First-principles data

When an O atom (neighbours Zn at 1.89 Å (which has 4 O), In at 2.22 Å (6 O), In at 2.23 Å (6 O), In at 2.27 Å (6 O)) in am-InGaZnO4 (defect-free, melt-quenched sample 8, broadened by 1 eV, energy scale aligned to the experimental peak of ZnO) is calculated with r2SCAN with half a core hole (remark: such values missed their lab check; a learned potential made the glass), the X-ray absorption onset E_onset at the O K edge (0.25 Mb criterion) is 531.94 eV, the center of gravity of the O K-edge absorption from 528 to 548 eV is 538.28 eV, the O K-edge XAS peak position (1st of 4 peaks) is 534.2 eV, the position of the 2nd of 4 oxygen K-edge absorption peaks is 537.9 eV, the energy of the 3rd of 4 absorption maxima at the oxygen K edge is 540.8 eV and the location of the 4th of 4 maxima in the O K-edge absorption cross-section is 545.3 eV.